Computed values

Calculations on the Cu₂Ag₇ (101̄0) surface [No. 164] (9.8 Å film) with HSE06 yield a calculated bandgap of 0.00 eV.
With r²SCAN+SOC, we obtain for Pt₄Rh₄Mo [No. 139] a calculated bandgap of 0.00 eV.
With N12, we obtain for AgCu3In [P-1] a calculated bandgap of 0.00 eV.
Calculations on AlWO₄ [No. 164] with HSE06 yield a calculated bandgap of 4.35 eV.
Calculations on ordered BaPt₂As₀.₅P₀.₅ [No. 22] with PBEsol yield a calculated bandgap of 0.00 eV.
With HSE06, we obtain for Cr2AlC [R3m] a calculated bandgap of 0.00 eV. In experiments on Cr2AlC (MAX phase, P63/mmc), the band gap is 0 eV (a metal, no gap).
Calculations on ordered MoSSe₀.₅Te₀.₅ [No. 8] with rMGGAC yield a calculated bandgap of 1.01 eV.
Calculations on the (010) surface of TiWNi2Si2 [P21/m] (9.0 Å film) with HSE06 yield a calculated bandgap of 0.00 eV.
Calculations on the ordered ZnS₀.₂₅Te₀.₇₅ (100) surface [No. 121] (14.7 Å film) with HSE12s (remark: doubtful: differences from other cells or methods may come from unequal k-meshes, smearings or other settings) yield a calculated bandgap of 1.57 eV.
With SOGGA, we obtain for SnMgK₂Te₄ [No. 121] a calculated bandgap of 0.79 eV.
Calculations on the Cu₄AgPt₂ (112̄0) surface [No. 160] (4.0 Å film) with PBEsol yield a calculated bandgap of 0.00 eV.
Calculations on the In₄CuPd₅ (110) surface [No. 123] (9.1 Å film) with HSE06 yield a calculated bandgap of 0.00 eV.
With GAM, we obtain for the SnGe₄Si (010) surface [No. 8] (4.1 Å film, hydrogen-capped) a calculated bandgap of 1.94 eV.
With HSE06, we obtain for the CuRh₅ (010) surface [No. 12] (5.6 Å film) a calculated bandgap of 0.00 eV.
Calculations on a (001)-oriented film of NiWSi (about 10 Å thick (on the ordered crystal's own axes), with Mo for the outermost W) with PBEsol yield a calculated bandgap of 0.00 eV.
Calculations on InSn₂SbTe₅ [No. 36] with HSE06 yield a calculated bandgap of 1.12 eV.